B in an interstitial site at the Σ5 (310)[001] symmetric tilt grain boundary of fcc Cu (1 B per 0.20 nm² of GB, tension ⊥ GB, 0 K, fixed lateral cell, 40-site bicrystal, min. lateral size 3.6 Å, GB–GB distance 12 Å) was studied in r2SCAN, where its σ̄_lat at peak normal stress, tension positive equals 13.5 GPa and its shear stress τ on the boundary plane at maximum σn equals 0.0 GPa.